## WGeAs in C2/m, (1 1 0) facet, film thickness 12.1 Å
HISS+SOC results
remark: doubtful: it includes the strain energy of another functional's geometry
surface energy: 1.75 J/m²

## Ge3C2 in I-4m2, neutral v_{C} (site 1 of 2), 50-atom supercell, Ge-rich conditions
r2SCAN+SOC results
remark: doubtful: it includes the strain energy of another functional's geometry
formation energy: 3.17 eV

## Sb2Se3 in P21/m, As_{Se} (site 3 of 3), sublattice concentration 1/24
GGA-PBEsol results
remark: doubtful: it relaxed to a cell whose proportions differ from the given one's by over 8%
substitution energy: 0.94 eV

## ScIBr in P21/m, sheet, 4 layers
HSE06+D3(BJ) results
theoretical band gap: 0.00 eV

## AuPdV in I4mm, (1 1 0) facet, film thickness 3.9 Å
HSE results
theoretical band gap: 0.00 eV

## SrPtWO6 in P312, (11-20) surface, 7.9 Å film
HSE results
remark: doubtful: a missing or small moment may come from starting with too little spin, or none
surface energy: 1.21 J/m²

## Rh2Zr in Pnma
GGA-PBEsol results
bulk modulus: 209 GPa

## ZnCuHf in P31m, Mg_{Zn}, sublattice concentration 1/9
SCAN+rVV10 results
density of states within about 0.4 eV of the Fermi level: 0.574 states/eV per atom